DFT results

We ran PBEsol on hexagonal ordered Hf₀.₅Zr₀.₅N (P-6m2) and found that its bulk modulus is 271 GPa.
When MgZn3S2Te2 (Pm) is calculated with PBEsol, the bulk modulus is 55 GPa.
When La2Rh2In3 (C2/m) is calculated with PBEsol, the bulk modulus is 89 GPa.
When K4Mg4As2BiSb (I4mm) is calculated with HSE06, the bulk modulus is 25 GPa.
When tetragonal Ag₄Au₅Pt (P4/mmm) is calculated with PET-OMat-S (machine-learned potential), the bulk modulus is 121 GPa.
We ran MACE-MPA-0 (machine-learned potential) on CrNi5Zn4 (P4/mmm) and found that its bulk modulus is 153 GPa.
We ran PET-OMat-S (machine-learned potential) on orthorhombic Ti₃Ta₂C₅ (Immm) and found that its bulk modulus is 273 GPa.
We ran PBEsol on orthorhombic Co₄Rh₇RuMo₄ (Fmm2) and found that its bulk modulus is 298 GPa.
When MgYHgTl (F-43m) is calculated with PBEsol, the bulk modulus is 62 GPa.
We ran PET-OMat-S (machine-learned potential) on orthorhombic PbSn₂NbTi₂Zr₃ (Amm2) and found that its bulk modulus is 112 GPa.
When BaCuAs (P-6m2) is calculated with r2SCAN, the bulk modulus is 57 GPa.
We ran SevenNet-0 (machine-learned potential) on rhombohedral Hg₃Cd₂S₂Te₃ (R3m) and found that its bulk modulus is 36 GPa.